Q: What does GW (G0W0@r2SCAN) give for β-Li2SO4 (space group P21/c)?
A: The calculated min. direct gap is 10.27 eV, the quasiparticle residue at the top of the valence band is 0.82 and the quasiparticle weight at the conduction band minimum is 0.89.

Q: What does r2SCAN+rVV10 give for monoclinic C₁₄H₁₆CdN₂O₆S (space group C2/c, No. 15)?
A: The principal EFG component V_zz at the N site is -6.46 ×10²¹ V/m², the EFG asymmetry parameter η at the N site is 0.11, the magnitude of the N quadrupole coupling constant is 3.19 MHz, the highest N NQR frequency is 2.48 MHz, the principal EFG component V_zz at the Cd site is -9.86 ×10²¹ V/m² and the EFG asymmetry parameter η at the Cd site is 0.90.